Task: estimate the HSE06 result for a neutral N interstitial in PdNiGe [P4/nmm] (24-atom supercell).
Answer: DOS near E_F (about ±0.4 eV) 0.308 states/eV per atom

Q: What does BEEF-vdW give for Se incorporated on the S sublattice (site 2 of 3) in NbW₂S₃Te₃ [Cm] (1/9 substitution)?
A: The DOS near E_F (about ±0.4 eV) is 0.358 states/eV per atom.

Task: estimate the SOGGA result for Co incorporated on the Ni sublattice in ZrNiSi₂ [Cmcm] (1/8 substitution).
Answer: DOS near E_F (about ±0.4 eV) 0.260 states/eV per atom

Task: estimate the PBEsol result for a neutral Ga vacancy defect (site 5 of 5) in Ga₅N₄As [R3m] (30-atom supercell) (remark: doubtful: it relaxed to a cell whose proportions differ from the given one's by over 8%).
Answer: DOS near E_F (about ±0.4 eV) 0.172 states/eV per atom